Calculated properties

crystal; functional; remark; metal gate effective work function [eV]
Ta3Ir/amorphous Al2O3; r²SCAN; "a learned potential made the glass; this method failed a lab check: effective work function on HfO₂"; 3.86
Pt3Al/amorphous Al2O3; r²SCAN; "a learned potential made the glass; this method failed a lab check: effective work function on HfO₂"; 5.00
Pd3Al/amorphous HfO2; r²SCAN; "a learned potential made the glass; this method failed a lab check: effective work function on HfO₂"; 4.40